At the DFT (r2SCAN) level, 1T-PtSe<sub>2</sub> (remark: doubtful) shows a mean Fermi velocity ⟨v<sub>F</sub>⟩ of 4.137 10⁵ m/s.
According to DFT-PBEsol, rock-salt AgF (-2.4% [001] uniaxial strain) has a mean Fermi velocity ⟨v<sub>F</sub>⟩ of 2.369 10⁵ m/s.
At the DFT (r2SCAN) level, tetragonal NaTlSe<sub>2</sub> (sodium thallium selenide) [I-4m2] (remark: doubtful) shows a mean Fermi velocity ⟨v<sub>F</sub>⟩ of 8.201 10⁵ m/s.
According to MS2, hcp Ni [P63/mmc] (remark: doubtful) has a mean Fermi velocity ⟨v<sub>F</sub>⟩ of 4.053 10⁵ m/s.
At the DFT (LDA) level, MgEu [Pm-3m] shows a mean Fermi velocity ⟨v<sub>F</sub>⟩ of 4.863 10⁵ m/s and a largest atomic spin magnetic moment of 7.199 μB.
At the DFT-PBEsol level, cubic intermetallic Pt<sub>3</sub>Au [Pm-3m] (remark: doubtful) shows a mean Fermi velocity ⟨v<sub>F</sub>⟩ of 3.482 10⁵ m/s.
According to optB88-vdW, rhombohedral ZrBr (zirconium bromide) [R-3m] has a mean Fermi velocity ⟨v<sub>F</sub>⟩ of 1.564 10⁵ m/s.
According to DFT-PBEsol, L21 MnRh<sub>2</sub>Ti (remark: doubtful) has a mean Fermi velocity ⟨v<sub>F</sub>⟩ of 3.608 10⁵ m/s.
According to DFT (r2SCAN), tetragonal intermetallic TaAgCo<sub>2</sub> [P4/mmm] has a mean Fermi velocity ⟨v<sub>F</sub>⟩ of 4.296 10⁵ m/s.
According to DFT-PBEsol, cubic intermetallic NiCu<sub>3</sub> [Pm-3m] (at the lattice parameters of PtCu<sub>3</sub>) has a mean Fermi velocity ⟨v<sub>F</sub>⟩ of 3.871 10⁵ m/s and a largest atomic spin magnetic moment of 0.000 μB.
At the revPBE level, tetragonal intermetallic CoCuAl [I4mm] shows a mean Fermi velocity ⟨v<sub>F</sub>⟩ of 3.745 10⁵ m/s.
According to DFT (LDA), HgCu2 [P-3m1] (remark: doubtful) has a mean Fermi velocity ⟨v<sub>F</sub>⟩ of 9.881 10⁵ m/s.
At the DFT-PBE level, hexagonal intermetallic PdBi [P6<sub>3</sub>/mmc] (remark: doubtful) shows a mean Fermi velocity ⟨v<sub>F</sub>⟩ of 8.292 10⁵ m/s.
At the DFT (r2SCAN) level, hcp Pd [P63/mmc] (+2% biaxial strain in the (10-10) plane, other dimensions held) (remark: doubtful) shows a mean Fermi velocity ⟨v<sub>F</sub>⟩ of 2.534 10⁵ m/s.
According to DFT (r2SCAN), hcp Mg [P63/mmc] (remark: doubtful) has a mean Fermi velocity ⟨v<sub>F</sub>⟩ of 10.47 10⁵ m/s.
According to DFT-PBEsol, hexagonal TaC (tantalum carbide) [P6<sub>3</sub>/mmc] (remark: doubtful) has a mean Fermi velocity ⟨v<sub>F</sub>⟩ of 6.005 10⁵ m/s.